At the PBEsol on r2SCAN+rVV10 geometries level, perovskite BaTiO₃ with 2 substitutional Gd_Ba and 1 V_Ba in 8 formula units (most favorable arrangement found, cell and ions relaxed, space group P4mm, referred to pseudo-cubic axes a ≤ b ≤ c) (remark: not checked against measurements; functionals give different forms of the perovskite cell) shows an average Born effective charge of Ba along the a axis of 2.70 e, an avg. Ba Born effective charge (BEC, bb component) of 2.70 e, an average c-axis Born charge of barium of 2.97 e, an average Born effective charge of Gd along the a axis of 4.01 e, an avg. Gd Born effective charge (BEC, bb component) of 4.01 e and an average c-axis Born charge of gadolinium of 3.91 e.
According to CCSD(T)//ωB97X-D3(BJ), the gas-phase conversion of ReCl₅ to Re(CH₃O)Cl₄ via protonolysis by CH₃OH with release of HCl (remark: the same calculation in ωB97M-V missed its lab check on activation energies; strong spin-orbit coupling is left out; its basis overbinds saddles with such heavy atoms, so the barrier is probably too low) has an enthalpic barrier at 298 K from infinitely separated reactants along the triplet reaction path of -5.0 kJ/mol.
At the HSE06 level, an N atom (bonded to 2 Si at 1.68 to 1.72 Å and 1 Al at 1.86 Å; bonded to the added Al; 2.9 Å into the amorphous Si3N4 from the interface) at a Si dangling bond (backed by three N) with Al in place of the Si (charge -1; spin moment 1 μB; 2.1 Å into the amorphous Si3N4 from the interface) in a stack of SiO₂ film on Si₃N₄ (remark: one small model of the interface) shows an IAO atomic charge of nitrogen in the electronic ground state of -1.15 e.
According to LAK on r2SCAN geometries, an O atom (bonded to 1 In and 2 Ga; 3.07 Å from the defect) at an O vacancy (charge 0; the missing O was bonded to 3 Ga; nearest metals Ga at 1.7 Å, Ga at 2.2 Å, Ga at 2.2 Å, Ga at 3.4 Å and Ga at 3.5 Å) in amorphous In-Ga mixed oxide with a molar In-to-Ga ratio of 1:5 (remark: such values missed their lab check; a learned potential made the glass; includes a lasting rearrangement of the glass) has a C_Q(¹⁷O) of 4.15 MHz.
At the PBEsol ΔSCF on HSE06 geometries level, a Hf atom (bonded to 5 O at 1.99 to 2.29 Å and 1 Si at 3.15 Å; 3.2 Å from the defect's centre; 2.3 Å into the amorphous HfO2 from the interface) at a Si dangling bond (backed by three Si) (charge -1; 0.3 Å into the Si from the interface) in a stack of HfO2 on Si(001) (remark: atoms' shifts narrowly missed their lab check; one small model of the interface; without the defect, a final state kept from drawing electrons into an empty level; the frozen core made Hf's shifts 21% too large in test molecules) shows a XPS binding-energy shift of Hf 4f from the same atom's defect-free value of -0.20 eV, a Hf 4f core-level shift in the initial-state approximation, with respect to the same atom in the absence of the defect of -0.03 eV and a core-hole screening contribution to the Hf 4f shift with respect to the same atom in the absence of the defect of -0.17 eV.
At the HSE06 level, H interstitial in amorphous In-Hf-O (In:Hf = 5:1) (remark: a learned potential made the glass; probably too shallow; leaves out levels buried in the valence band) shows a site-to-site spread (SD) of the occupied H Kohn-Sham eigenvalue, charge state -1 of 0.17 eV.
According to RPBE//rev-vdW-DF2, the reaction Mo(N(CH3)2)2* → Mo(CH3NCH2)(N(CH3)2)* + H* on Si-terminated Mo5Si3(110) has an E_a from the adsorbed reactant of 0.64 eV.
At the r2SCAN level, F on O's site in amorphous InGaZnO4 (at an O site originally bonded to Zn at 1.96 Å, In at 2.03 Å, In at 2.08 Å) (remark: a learned potential made the glass; not checked against measurements; one site in one model; one of its charges may have a lower form; the ion has left its site, so it's more like an interstitial near a neutral vacancy; includes a lasting rearrangement of the glass) shows a (+1/-1) transition level below the conduction band of -0.34 eV.
According to LC-ωPBE-D3(BJ)/SMD//B3LYP-D4, the aqueous cleavage of the Sn-N bond of SnF3-NHSn(OH)3 (a cluster model of the oxidised surface of a nitride of Sn) by acid hydrolysis with H3O⁺ (3 further explicit waters, etchant at 1 mol/L, hydrolysis) (remark: this method missed its lab check; includes the metal's uptake of water; the metal may hold too few waters; forms with a further bridge, which can be much lower, were left out) has a Gibbs free energy of the reactant complex relative to the separated reactants at 25 °C of -170.4 kJ/mol, a Gibbs energy of the transition state relative to the separated reactants (Sn-N breaking and H transfer, 25 °C) of -75.5 kJ/mol and a relative Gibbs energy of the post-reaction complex (25 °C, separated reactants as zero) of -182.1 kJ/mol.
At the r2SCAN on r2SCAN+rVV10 geometries level, intact adsorbed N2H4 on Si(100)-(2×1), with one OH and one H on each dimer, and every OH on the same side of the row (coverage 0.85 per nm²) (remark: the surface is metastable, as it has a lower form) shows a ΔVL on adsorption with respect to the adsorbate-free substrate of -0.57 eV.
At the PBEsol level, an isolated Zr adatom on Nb(110) (remark: the same calculation in r2SCAN+rVV10 missed its lab check on barriers) shows a minimum activation energy for surface diffusion by hopping of 0.170 eV.
At the r2SCAN level, an H atom (neighbours Ga at 1.55 Å (which has 3 O), Ga at 2.13 Å (4 O); nearest O at 2.48 and 2.81 Å) at an O vacancy holding one H (charge +1; as H on metal; the missing O was bonded to 3 Ga; nearest metals Ga at 1.8 Å, Ga at 2.3 Å, Ga at 3.1 Å, Zn at 3.1 Å and Ga at 3.5 Å) in amorphous Ga-Zn mixed oxide with a molar Ga-to-Zn ratio of 5:1 (remark: such values missed their lab check, which had only other elements; a learned potential made the glass) shows a quadrupolar coupling C_Q(²H) of 0.078 MHz and an electric field gradient asymmetry parameter of 0.21.
According to optB88-vdW//rev-vdW-DF2, the reaction Ir(C2H4)2(Cp)* + O* → Ir(cyclo[CCHCHCHCH])(C2H4)2* + OH* on Ir(111) precovered with 7.4 O per nm² (lateral cell area: 1.61 nm²) (remark: the same calculation in rev-vdW-DF2 missed its lab check on clean surfaces' barriers; the clean surface was searched harder than the layer; the clean surface's cell may differ in width) has an E_TS(covered) − E_TS(clean), both relative to the gas phase of 0.48 eV.
According to LAK ΔSCF on r2SCAN geometries, a Zn atom (neighbours O at 1.93, 1.97 and 2.03 Å; H at 1.64 Å; nearest metal Zn at 3.12 Å; 1.64 Å from the defect) at an O vacancy holding one H (charge +1; as H on metal; the missing O was bonded to 1 In, 1 Ga and 1 Zn; nearest metals Ga at 1.8 Å, Zn at 1.9 Å, In at 2.3 Å, Ga at 3.2 Å and Ga at 3.5 Å) in amorphous In-Ga-Zn oxide (In:Ga:Zn = 3:2:1) (remark: not checked against measurements; a learned potential made the glass; without the cell's charged background, about 0.2 eV higher per unit of positive charge) has a zinc 2p core-level binding energy minus its mean value in the film without defects of 0.46 eV.
According to HSE06, an O atom (bonded to 2 Si at 1.66 Å with an angle of 162°; 3.0 Å from the defect's centre; 2.7 Å into the amorphous SiO2 from the SiO2/HfO2 interface nearest the channel's lower face) at a Si dangling bond (backed by two Ge and one Si) with added OH (charge 0; 0.3 Å into the amorphous SiO2 from the Si0.75Ge0.25/SiO2 interface at the channel's lower face) in a stack of HfO₂/SiO₂ dielectric stack on the (001) surface of Si₀.₇₅Ge₀.₂₅ constrained in plane to the Si lattice constant (remark: one small model of the interface; the alloy is an ordered stand-in) has an IAO atomic charge of oxygen in the electronic ground state of -0.89 e.
At the r2SCAN+rVV10 level, a free-standing (110) film of 10 cation layers cut from zinc blende (F-43m) GaN (indexed on a 4.5 × 4.5 × 4.5 Å cell, 2×2 cell, with 3 HF taken up on each face per 57 Å² cell) (remark: not checked against measurements) shows a surface relaxation of the metal-layer spacing d_1,2 compared with the bulk crystal (first layer outermost, mean of both surfaces) of -3.5 %, a surface relaxation of the metal-layer spacing d_2,3 compared with the bulk crystal (first layer outermost, mean of both surfaces) of 0.8 %, a surface relaxation of the metal-layer spacing d_3,4 compared with the bulk crystal (first layer outermost, mean of both surfaces) of -0.5 %, a surface relaxation of the metal-layer spacing d_4,5 compared with the bulk crystal (first layer outermost, mean of both surfaces) of 0.1 % and a surface relaxation of the metal-layer spacing d_5,6 compared with the bulk crystal (first layer outermost, mean of both surfaces) of -0.2 %.
According to HSE06-D3(BJ)//r2SCAN+rVV10, the etch step (*Ge)(*GeH)2Ge(CH3) + HF(g) → (*Ge)(*GeH)GeF(CH3) + *GeH2 (HF breaking the Ge-Ge chain bond) on Ge(110), with one H on each top Ge atom (1.36 nm² cell) (remark: not checked against measurements) has an initial-state adsorption energy E_ad (negative for binding) of -0.18 eV and an energy of reaction (infinitely separated reactants to product) of 0.93 eV.
At the r2SCAN level, an O atom (bonded to 3 In; 3.07 Å from the defect) at an O vacancy with one H 3.7 Å away (charge -1; as H on metal; the missing O was bonded to 2 In and 1 Ga; the metals nearest to the vacant site are In at 2.0 Å, In at 2.0 Å, In at 3.4 Å, In at 3.4 Å and In at 3.5 Å) in amorphous In-Ga mixed oxide with a molar In-to-Ga ratio of 3:1 (remark: not checked against measurements; a learned potential made the glass; metals trap two of the electrons, and in HSE06 such forms are almost never as stable as charge +1; without the cell's charged background, about 0.2 eV higher per unit of positive charge; with the core hole its sign may differ) shows an initial-state ΔBE(O 1s) vs. the O mean in the defect-free film of -0.37 eV and an initial-state O 1s core-level binding energy shift relative to the same atom in the defect-free structure of -0.01 eV.
According to r2SCAN, a pair made of a substitutional carbon impurity at the sulfur site and a substitutional chlorine impurity at the sulfur site (C(S)–Cl(S)) in molybdenite (MoS₂) (P6₃/mmc) (2H polytype, at the measured lattice, charge 0, C3v symmetry, local vibrational mode: the 2nd highest of 2) has a mode frequency (harmonic) of 594 cm^-1 and a harmonic wavenumber ν̃ with the defect's carbon-12 atom replaced by carbon-13 of 573 cm^-1.
According to r2SCAN, an O atom (bonded to 4 Zn; 3.20 Å from the defect) at an O vacancy (charge +2; the missing O was bonded to 2 In and 2 Zn; nearest metals Zn at 2.0 Å, In at 2.4 Å, Zn at 2.6 Å, In at 2.9 Å and Zn at 3.3 Å) in amorphous In-Zn mixed oxide with a molar In-to-Zn ratio of 1:5 (remark: not checked against measurements; a learned potential made the glass; without the cell's charged background, about 0.2 eV higher per unit of positive charge; with the core hole its sign may differ) has an initial-state ΔBE(O 1s) vs. the O mean in the defect-free film of 0.33 eV and an initial-state O 1s core-level binding energy shift relative to the same atom in the defect-free structure of 0.24 eV.
At the HSE06 on r2SCAN geometries level, an O atom (bonded to 2 In and 1 Ga; 3.72 Å from the defect) at an O vacancy holding two H (charge +2; as one H on metal and a hydroxyl; the missing O was bonded to 2 In, 1 Ga and 1 Zn; nearest metals Zn at 2.0 Å, In at 2.2 Å, In at 2.3 Å, Ga at 2.5 Å and In at 3.4 Å) in amorphous In-Ga-Zn oxide (In:Ga:Zn = 1:2:1) (remark: such values missed their lab check; a learned potential made the glass) shows a C_Q(¹⁷O) of 5.55 MHz.
According to one-shot HSE06 on r2SCAN+rVV10 orbitals and geometries, a free-standing ZrO₂ slab (parent phase: polar orthorhombic Pca21, orientation: (100), cation layers: 6) (1 Be_Zr (top cation layer) + 1 V_O per 1×2 cell, cell area 51 Å², clean slab, polar axis ∥ [001]) (remark: not checked against measurements; the k-mesh can miss a band edge) has an ionisation potential of the dopant-side surface of 8.20 eV, an ionization energy (IE) on the side opposite the dopants of 8.12 eV, an E_vac − E_CBM at the surface near the dopants of 3.20 eV, an electron affinity of the far surface of 3.12 eV and a calculated band gap (counting any surface states) of 5.00 eV.
According to r2SCAN, a pair made of a substitutional carbon impurity at the oxygen site and a substitutional magnesium impurity at the hafnium site (C(O)–Mg(Hf)) in ferroelectric orthorhombic HfO₂ (charge +4, at a 4-fold site of O, C1 symmetry, local vibrational mode: the 2nd highest of 4) has a fractional contribution of the defect's carbon atom to the kinetic energy of the mode of 0.73, a KE(O)/KE(mode) for O at 1.30 Å from defect C (higher ratio of 2 such atoms) of 0.13 and a fractional contribution to the mode's kinetic energy from the smaller contributor of 2 oxygen atoms 1.30 Å from the defect's carbon of 0.12.
According to RPBE//r2SCAN+rVV10, the etch step HBr(g) → Br (on 3 Ni) + H (on 3 Ni) (HBr breaking its H-Br bond) on bare Ni(111) (0.83 nm² cell) (remark: not checked against measurements) has a product energy with respect to the separated reactants of -1.40 eV.